Computed values

According to HSE06, a Rh dopant on an In site (Rh_{In}) in c-In₂O₃ (neutral defect on the S₆ indium site) has an on-site force constant of Rh along the softest direction of 25.9 eV/Å², a Rh self-force constant in the principal direction of intermediate stiffness of 30.8 eV/Å² and an on-site force constant of Rh along the stiffest direction of 30.8 eV/Å².

At the HISS level, an O monovacancy (V_{O}) in sinoite (Si₂N₂O) (spin state with total moment 1 μB for defect charge +1 and 0 μB for defect charge 0) (remark: one charge is never the lowest (negative U); such values missed their lab check) shows an Eem for electron capture at q = +1 (vertical, if radiative) of 3.88 eV and a vertical photoionisation energy for hole release from charge state +1 of 3.55 eV.

At the scalar-relativistic r2SCAN level, an isolated pair of neutral Ni and Nb atoms (lowest electronic state found, positive if the Nb end is positive) shows a μ at 0.6 Å separation of 4.27 D, a μ at 0.7 Å separation of 3.37 D, a μ at 0.8 Å separation of 3.74 D, a μ at 0.9 Å separation of 3.78 D, a μ at 1 Å separation of 3.51 D and a μ at 1.1 Å separation of 3.63 D.

According to HSE06 on r2SCAN geometries, an O atom (bonded to 2 In, 1 Ga and 1 Zn; 4.00 Å from the defect) at an O vacancy (charge +2; the missing O was bonded to 2 In and 1 Ga; nearest metals In at 2.2 Å, Ga at 2.7 Å, Zn at 2.7 Å, In at 2.7 Å and Zn at 3.0 Å) in amorphous mixed oxide of indium, gallium and zinc in the atomic proportions 2:1:1 (remark: such values missed their lab check; a learned potential made the glass) has a ¹⁷O quadrupole coupling C_Q (eQV_zz/h) of 3.07 MHz.

According to r2SCAN on r2SCAN+rVV10 geometries, a Cl atom (bonded to 3 F) of gaseous chlorine trifluoride (ClF3) (one molecule in free space) has a Cl Bader charge (ground state) of 1.32 e and a Bader charge on core-ionised Cl, counting the hole's positive charge of 1.40 e.

At the rev-vdW-DF2 level, Al–ligand bond scission in adsorbed Al(N(CH₃)₂)3Cl yielding surface-bound Al(N(CH₃)₂)2Cl and N(CH₃)₂ fragments on Al/Ir-terminated IrAl(110) (remark: this method puts whole depositions too far uphill) shows a ΔEr (each adsorbed species calculated separately) of -0.53 eV.

At the PBEsol on rescaled r2SCAN geometries level, cleavage through a sheet of Be on Cu sites in the (111) plane of Cu in Fm-3m (4.52 Be per nm² or 1 per 4 primitive cells of the plane, neutral cell, cut between atomic planes 2.06 Å apart) (remark: not checked against measurements) shows a relaxed W_sep (total for the two surfaces) of 3.37 J m-2.

At the RPBE//r2SCAN+rVV10 level, an inhibitor layer of (dimethylamino)trimethylsilane (bound by SiMe3(NMe2) → SiC3H9* + C2H6N*) on Mo(110) with a (2×1) overlayer of 0.5 ML O in threefold hollow sites (slab cell with a surface area of 1.82 nm²) (remark: r2SCAN+rVV10 missed its lab check on layers' densities and losses; sensitive to the site) shows a saturation packing density, limited by available sites or by a loss of over 0.6 eV in energy gain relative to the first molecule of 1.1 molecules per nm².